{"compound": "ScVSe2Te2", "space_group": "P-6m2", "system": "-1% biaxial strain in the (0001) plane", "method": "PBE+D3(BJ)", "calculated band gap [eV]": 0.00}